First-principles data

We ran PBEsol on C in an interstitial site at an edge ⟨a⟩ dislocation on the prismatic plane of titanium (P6_3/mmc, no. 194) (Burgers vector 1/3⟨11-20⟩, line along [0001], glide plane (1-100), one defect per 9.2 Å of line) and found that its shortest interatomic distance to C in the bulk crystal is 2.07 Å and its net charge on the carbon atom from Löwdin population analysis, in the bulk is -0.88 e.